Calculated properties

crystal	system	method	remark	As-N distance [Å]
gaseous As(NMe2)	name: (dimethylamido)arsenic	ωB97X-D3(BJ)	a ground state's spin is unsure	1.818